First-principles data

We ran HSE06 hybrid DFT on ordered Mg0.5Cd0.25Zn0.25Se0.5S0.5 (space group Cm) (remark: doubtful: it includes the strain energy of another functional's geometry) and found that its E_mix (ref. Mg2CdZnSe4 and Mg2CdZnS4, both Cm) is 4.933 meV per atom.